the ordered LiZnP<sub>0.5</sub>As<sub>0.5</sub> (11-20) surface [R3m, no. 160] (8.3 Å film) was studied in HSE06 hybrid DFT, where its theoretical smallest direct gap equals 1.941 eV.

A B substitutional on C (BC) (next to 4 Si) in ordered Sn<sub>0.2</sub>Si<sub>0.8</sub>C [I-4, no. 82] (1 in 20) was studied in DFT (PBE) (remark: doubtful), where its total spin moment m<sub>s</sub> of the cell equals 0.000 μ_B and its maximum local spin moment equals 0.000 μ_B.

Within r2SCAN+rVV10, the Cl_{S} defect (site 4 of 4) in orthorhombic ReS₈W₃ [Pmm2] (12.5% Cl doping) is found to have an average DOS within approximately ±0.4 eV of the Fermi level of 0.172 states/eV per atom.

the ordered CdS<sub>0.5</sub>Se<sub>0.5</sub> (11-20) surface [P3m1, no. 156] (8.4 Å film) was studied in AM05, where its surface energy equals 0.29 J/m2.

Within DFT (PBEsol), the TiCu<sub>2</sub>Al (1 1 0) surface [P4mm, no. 99] (8.3 Å film) is found to have an average DOS within approximately ±0.2 eV of the Fermi level of 0.882 states/eV per atom.

the rhombohedral elemental bismuth (0001) surface (15.3 Å film) was studied in PET-MAD-S 1.6 (machine-learned potential), where its surface energy equals 0.17 J/m2. When Bi (phase not stated) is measured, the mean surface energy is 0.55 J/m² (523 K).

Within DFT (PBEsol), MnPdGe [P-62m, no. 189] is found to have an average DOS within approximately ±0.2 eV of the Fermi level of 0.359 states/eV per atom, a spin polarization ratio near the Fermi energy of -29.08 % and a maximum local spin moment of 3.325 μ_B.

A (100) film of InSb (about 14 Å thick, with P for the outermost Sb) was studied in DFT (PBEsol), where its work function φ equals 4.35 eV.

Within r2SCAN+D3(BJ), α-thorium(IV) silicate is found to have a formation enthalpy of -3.66 eV atom⁻¹. As measured, ThSiO4 (I41/amd) has a formation enthalpy of -2117.5 kJ/mol (thorite, 298.15 K).

Within DFT (PBE), a neutral Ga vacancy in wurtzite GaN [P63mc] (36-atom cell) is found to have a theoretical largest spacing between adjacent energy levels near the Fermi level of 1.073 eV and a theoretical HOMO-LUMO gap of 0.188 eV. Experimentally, undoped GaN (P63mc) has a band gap of 3.39 eV (300 K).

The (11-20) surface of ZrTiN2 [R-3m] (9.4 Å film) was studied in optB88-vdW (remark: doubtful), where its average DOS within approximately ±0.2 eV of the Fermi level equals 0.359 states/eV per atom.

Within SCC-DFTB (tight binding), the hcp metallic silver (0001) surface [P6<sub>3</sub>/mmc, no. 194] (4.7 Å film) is found to have a surface energy of 1.03 J/m2. Experimentally, Ag (Fm-3m) has a mean surface energy of 1.14 J/m² (crystal-vapour).

the rutile vanadium(IV) oxide (1 0 0) surface (4.6 Å film) was studied in DFT (PBE), where its work function φ equals 5.52 eV. Measurements on VO2 (P21/c) find a work function of 4.81 eV.

Within SCAN, the yttrium sesquioxide (0 0 1) surface [P-42<sub>1</sub>c, no. 114] (11.7 Å film) is found to have a theoretical smallest direct gap of 2.982 eV. As measured, bulk Y2O3 (Ia-3) has a band gap of 5.6 eV (approximate value).

the ordered Si<sub>0.5</sub>Ge<sub>0.5</sub> (11-20) surface [P3m1, no. 156] (4.0 Å film, hydrogen-capped) was studied in DFT (PBE), where its CBM depth below vacuum equals 2.95 eV.

Within PET-OMat-S (machine-learned potential), SiGe<sub>2</sub>C<sub>5</sub> [I-42m, no. 121] is found to have a formation enthalpy of 0.43 eV atom⁻¹.

the platinous sulfide (1 0 1) surface [P4<sub>2</sub>/mmc, no. 131] (18.3 Å film) was studied in r2SCAN meta-GGA, where its valence band maximum below the vacuum level equals 5.66 eV.

Within MACE-MPA-0 (machine-learned potential), ordered Mg<sub>0.5</sub>Zn<sub>0.5</sub>In<sub>0.5</sub>Al<sub>1.5</sub>O<sub>4</sub> [Cm, no. 8] is found to have a formation enthalpy of -2.58 eV atom⁻¹.

Within r2SCAN+D3(BJ), a sheet of 1T-vanadium(IV) sulfide (1 layer) is found to have a mean nearest-neighbour (NN) spacing of 2.339 angstrom, a height difference Δz between the highest and lowest atoms of 2.901 angstrom and a lattice constant a of 3.178 angstrom.

the PbGeSSe (0 1 0) surface [Pmn2<sub>1</sub>, no. 31] (11.5 Å film) was studied in DFT (PBE), where its valence band maximum below the vacuum level equals 3.80 eV.

A neutral vacant Si site (VSi) (site 1 of 5) in SnSi<sub>5</sub>C<sub>6</sub> [P3m1, no. 156] (48-atom cell, from the pure elements) was studied in MACE-MPA-0 (machine-learned potential), where its ΔE<sub>f</sub> equals 6.17 eV.

Within DFT (PBEsol), the ordered InP<sub>0.5</sub>Sb<sub>0.5</sub> (11-20) surface [R3m, no. 160] (4.4 Å film) is found to have a valence band maximum below the vacuum level of 5.09 eV.

A Li substitutional on Zn (LiZn) in ordered Mg<sub>0.75</sub>Zn<sub>0.25</sub>O [Pm-3m, no. 221] (1 in 4) was studied in PW91 (remark: doubtful: it includes the strain energy of another functional's geometry), where its substitution energy E<sub>sub</sub> equals -0.20 eV.

A B substitutional on N (BN) (site 3 of 4) in ordered W<sub>0.5</sub>Mo<sub>0.5</sub>N [P3m1, no. 156] (25% B) was studied in DFT (PBE), where its lattice constant a equals 2.889 angstrom, its c equals 11.60 angstrom, its average bond length at the dopant site (6 nearest neighbors) equals 2.229 angstrom and its volumetric strain based on volume per atom equals 2.685 %.